Calculated properties

When an N atom (bonded to 2 C and Mo, and to Si of the surface) of intact adsorbed Mo(NtBu)2(NMe2)2 on amorphous SiO2 with 4.1 F per nm² (coverage 0.69 per nm²) is calculated with PBEsol ΔSCF on r²SCAN+rVV10 geometries (remark: its lab check passed, but had no case like this; one small patch, and a learned potential made the glass; the surface is metastable, as it has a lower form), the BE(N 1s) relative to E_vac of the surface prior to adsorption (single-line experimental calibration) is 405.02 eV.

We ran r²SCAN+rVV10 on the band of the antisymmetric deformation of CH3 bonded to N (mixed with the umbrella of CH3 bonded to N; the higher in wavenumber of 2 such; 2 modes per cell) at the reacting site before the step NMe2* → NMe* + CH3* (earlier: NMe2 is adsorbed alone) on bare Ru(0001) (1.0 nm² cell) (remark: such values missed their lab check in r2SCAN+rVV10) and found that its min. harmonic freq. in the band is 1472 cm⁻¹ and its highest harmonic normal-mode frequency within the band is 1491 cm⁻¹.

We ran binary-encounter-Bethe (BEB) theory on G0W0 levels//ωB97X-D3(BJ) on gaseous InMe2(NH2) (name: amidodimethylindium) (remark: not checked against measurements) and found that its Maxwellian electron-impact ionization rate coefficient at Te = 2 eV is 4.8e-16 m³/s, its Maxwellian electron-impact ionization rate coefficient at Te = 3 eV is 3.5e-15 m³/s, its Maxwellian electron-impact ionization rate coefficient at Te = 5 eV is 2.1e-14 m³/s and its Maxwellian electron-impact ionization rate coefficient at Te = 10 eV is 1e-13 m³/s.

When the Zr–vacancy complex (Zr_Ga–V_O) in beta-Ga2O3 (on the Ga site with 6 O neighbours at a mean 2.00 Å and the O site with 3 Ga neighbours at a mean 1.87 Å, net spin 1 μB at charge +2 and 0 μB at charge +1, in a metastable form at charge +2) is calculated with HSE06 + one-dimensional multiphonon theory (remark: one charge is never the lowest (negative U); the pair isn't bound at some charges; the host also self-traps holes; the repulsion is overstated; such values missed their lab check badly, and real capture can be far faster), the direct non-radiative multiphonon capture cross-section for holes at 300 K, defect initially in charge state +1 is 2.3e-20 cm², the direct non-radiative multiphonon capture cross-section for holes at 150 K, defect initially in charge state +1 is 7.5e-22 cm², the direct non-radiative multiphonon capture cross-section for holes at 450 K, defect initially in charge state +1 is 1.1e-19 cm², the Cp (300 K, direct multiphonon capture, defect charge q = +1 before capture) is 1.4e-13 cm³/s and the local Arrhenius activation energy of the cross-section for capturing a hole at charge +1, near 300 K is 0.11 eV.

We ran r²SCAN+rVV10 on wurtzite Zn0.67Mg0.33O with Ca on 16.7% of the cation sites (stress-free, one quasi-random Zn24Mg16Ca8O48 cell, uniform polarization reversal through the layered hexagonal structure) (remark: not checked against measurements) and found that its energy of the switched state referenced to the as-built state, dopants staying on the same sites is -4.3 meV per formula unit and its Ps = ΔP/2 along the c axis is 70.5 μC/cm².

When Mg on Zr's site in Zr [P63/mmc] is calculated with optB86b-vdW on r²SCAN geometries (remark: not checked against measurements), the Mg defect formation energy (reference: elemental bulk Mg) is 0.13 eV.

When the encounter complex of HfCl4 and HN(CH3)2 in the gas-phase protolysis yielding Hf(N(CH3)2)Cl3 and HCl (singlet) is calculated with ωB97X-D3(BJ), the d(H–Cl) for the bond formed by the reaction is 3.05 Å and the Mayer bond order (MBO) of the H–Cl bond created during the reaction is 0.00.

When Au on Si's site next to interstitial Fe in diamond cubic Si [Fd-3m] (charge -1, spin 2, about Cs symmetry, nucleus: Si with 4 Si at 2.33 to 2.36 Å, 4.74 Å from the atom with the most spin, mean of 2 alike) is calculated with DD-PBE0 on HSE06 geometries (remark: the ground state is unsure; the isotropic part lacks core polarization), the isotropic hyperfine interaction with the ²⁹Si nucleus is -11.2 MHz and the anisotropic ²⁹Si hyperfine constant b (A∥ = a + 2b) is -1.74 MHz.

We ran optB88-vdW//rev-vdW-DF2 on Rh(CH2CHCH2)3* → Rh(CH2CHCH2)2(CH2CHCH)* + H* on Rh(111) (remark: the same calculation in rev-vdW-DF2 missed its lab check; the barrier may be far too high, as the path may not begin at the reactant's lowest pose; it probably has a faster way to split) and found that its activation energy from the adsorbed reactant is 1.19 eV.

We ran r²SCAN on HSE06 geometries on the W–vacancy complex (W_Hf–V_Hf) in monoclinic HfO2 (charge -1, spin 1/2, about C1 symmetry, nucleus: O with 2 Hf at 2.11 to 2.22 Å, with the most spin) (remark: this charge is never the stable one) and found that its ¹⁷O NQCC is -14.5 MHz and its spin-up minus spin-down electron count in the atom's Voronoi cell is 0.852 electrons.

We ran ωB97M-V/SMD//B3LYP-D4 on the aqueous cleavage of the Ge-O bond of Ge(OH)3-OSiH3 (a cluster model of SiGe's oxide) by acid hydrolysis with H3O⁺ (4 further explicit waters, etchant at 1 mol/L, associative path) (remark: this method missed its lab check; probably too high, as the hydronium must stay beside the bond) and found that its effective activation Gibbs energy at 25 °C (maximum rise above the lowest preceding minimum, reactants included) is 52.9 kJ/mol, its common logarithm of the transition-state theory (TST) rate per bond per second in 1 molar etchant at 25 °C is 3.5 and its decimal logarithm of the second-order Eyring rate coefficient per bond in dm³ mol⁻¹ s⁻¹ at 25 °C and infinite dilution is 3.5.

When C on Si's site at the Si core of the basal 90° Shockley partial in SiC [P63mc] (4H polytype, Burgers vector 1/3⟨1-100⟩, line along ⟨11-20⟩, glide plane (0001), core structure: glide set, with the double-period reconstruction, one defect per 12.3 Å of line) is calculated with r2SCAN meta-GGA, the dNN(C), bulk, q = 0 is 1.67 Å, the Löwdin charge of C in the bulk, charge state 0 is 0.11 e and the relaxation volume Ω_rel in the bulk for charge state 0 is -9.8 Å3.

When the etch step (*N)2(*NH)SiCl + HF(g) + NH3(g) → (*N)2SiClF + *NH2 + NH3(g) (HF breaking the Si-N back bond (to *NH), with NH3 as the proton's relay) on β-Si3N4(0001) with a mixed termination of 6.0 NH and 6.0 Cl per nm² (1.50 nm² cell) is calculated with HSE06-D3(BJ)//r²SCAN+rVV10 with a ωB97M-V cluster correction (remark: not checked against measurements), the total adsorption energy of the two co-adsorbed reactants (negative for exothermic adsorption) is -0.78 eV.

We ran RPBE//rev-vdW-DF2 on the surface dissociation step CH3NH* + * → CH2NH* + H* on Al/Ru-terminated RuAl(110) (remark: not checked against measurements) and found that its reaction energy at infinite separation of the adsorbed species is -0.16 eV.

When a surface Cu atom (bonded to O; 0.9 Å below the adsorbate-free surface's top heavy atom; one of 4 alike) beside reacted GaMe3 (split into C2H6Ga (on O) and CH3O (with O from the slab, with no bond to the surface)) on bare Cu2O(111) (coverage 0.81 per nm²) is calculated with HSE06 ΔSCF on r²SCAN+rVV10 geometries (remark: its lab check passed, but had no case like this; another termination may be more stable; the surface is metastable, as it has a lower form; includes a rearrangement of the slab; its calibration, in a metal, may not carry over; other products may be lower; less sure for a transition metal in a compound), the BE(Cu 2p3/2) relative to E_vac of the surface prior to adsorption (single-line experimental calibration) is 937.49 eV.

When Rh on Zr's site in monoclinic ZrO2 [P21/c] (charge +1, spin 1, about C1 symmetry, nucleus: O with 1 Rh at 2.03 Å and 3 Zr at 2.19 to 2.32 Å, 2.03 Å from the atom with the most spin) is calculated with DD-PBE0 on HSE06 geometries, the isotropic part of the ¹⁷O hyperfine tensor is 0.02 MHz, the A_dip(¹⁷O) (A∥ = A_iso + 2A_dip) is 2.79 MHz, the ¹⁷O NQCC is -4.21 MHz and the spin-up minus spin-down electron count in the atom's Voronoi cell is 0.046 electrons.